Computed values

Cu$_{4}$MnTe$_{4}$ in I$\bar{4}$2m by DFT-PBEsol → density of states within about 0.2 eV of the Fermi level 0.399 states/eV per atom, spin polarisation near the Fermi level 42.91 %, shear modulus (Hill average) 21.72 GPa, Young's modulus (Hill average) 58.38 GPa, elastic constant C11 78.70 GPa, elastic constant C12 52.13 GPa
KYO$_{2}$ in P6$_{3}$/mmc by SevenNet-l3i5 (machine-learned potential) → formation energy -2.75 eV per atom
TaPt3 in Pm-3m by PET-OMat-S (machine-learned potential) → shear modulus (Hill average) 60.45 GPa, Young's modulus (Hill average) 169.2 GPa, elastic constant C11 342.0 GPa, elastic constant C12 251.4 GPa, elastic constant C44 73.33 GPa, Poisson's ratio (Hill average) 0.400
Mn$_{5}$Fe$_{3}$ in Cmmm by DFT-PBEsol (remark: doubtful) → lowest optical phonon at the zone centre (negative if imaginary) 169.9 cm⁻¹